Calculated properties

Cu<sub>4</sub>Sr<sub>3</sub>As<sub>4</sub> (space group P-3m1, #164), Vac<sub>As</sub><sup>×</sup> (3-fold site), 33 atoms per supercell by r2SCAN meta-GGA => average DOS within approximately ±0.4 eV of the Fermi level 0.368 states/eV per atom
SrPdRhGe2 (space group I-4m2), neutral Ge-on-Pd antisite, 25-atom cell by DFT (PBEsol) => average DOS within approximately ±0.4 eV of the Fermi level 0.526 states/eV per atom
LiCu3MnS4 (space group P-43m), neutral Cu-on-Mn antisite, 36-atom cell by OFR2 (remark: doubtful: the average over energy may be far from the value at the Fermi level itself, and can even change the other way) => average DOS within approximately ±0.4 eV of the Fermi level 0.552 states/eV per atom, DOS spin polarization near E<sub>F</sub> 45.29 %
Ca4Ag2AuBi (space group R-3m) by HISS => average DOS within approximately ±0.4 eV of the Fermi level 0.394 states/eV per atom, polycrystalline shear modulus in the Voigt-Reuss-Hill approximation 18.36 GPa, polycrystalline Young's modulus (Hill) 47.23 GPa, elastic stiffness c11 69.26 GPa, elastic stiffness c12 28.84 GPa, elastic stiffness c13 23.68 GPa
FeLa<sub>2</sub>O<sub>4</sub> (space group I4/mmm, #139) by DFT (PBEsol) => average DOS within approximately ±0.4 eV of the Fermi level 0.338 states/eV per atom, DOS spin polarization near E<sub>F</sub> -51.65 %, maximum local spin moment 2.474 Bohr magnetons
Ta<sub>2</sub>ZrBa<sub>3</sub>O<sub>9</sub> (space group P4/mmm, #123), Zr<sub>i</sub><sup>×</sup>, 30 atoms per supercell by r²SCAN-L => average DOS within approximately ±0.4 eV of the Fermi level 0.260 states/eV per atom
Zr<sub>2</sub>HfCo<sub>6</sub>Si<sub>6</sub> (space group I4/mmm, #139), Bi<sub>Si</sub> (site 1 of 3), dopant: Bi, 16.7% by vdW-DF-cx => average DOS within approximately ±0.4 eV of the Fermi level 0.703 states/eV per atom
BiRh<sub>9</sub>P<sub>5</sub> (space group P2, #3), dopants on mutually distant sites by HISS => average DOS within approximately ±0.4 eV of the Fermi level 0.285 states/eV per atom
Au<sub>2</sub>Pd<sub>3</sub>Ca (space group P6/mmm, #191) by DFT (PBEsol) => average DOS within approximately ±0.4 eV of the Fermi level 0.570 states/eV per atom, polycrystalline shear modulus in the Voigt-Reuss-Hill approximation 52.56 GPa, polycrystalline Young's modulus (Hill) 139.0 GPa, elastic stiffness c11 185.9 GPa, elastic stiffness c12 90.37 GPa, elastic stiffness c13 89.34 GPa
HfSc<sub>4</sub>Y (space group Amm2, #38) by N12 => average DOS within approximately ±0.4 eV of the Fermi level 1.587 states/eV per atom
Sc6ZrSe8 (space group I4/mmm) by HSE06 hybrid DFT => average DOS within approximately ±0.4 eV of the Fermi level 0.457 states/eV per atom
IrRu<sub>5</sub>V<sub>2</sub> (space group Amm2, #38) by DFT (PBEsol) => average DOS within approximately ±0.4 eV of the Fermi level 1.123 states/eV per atom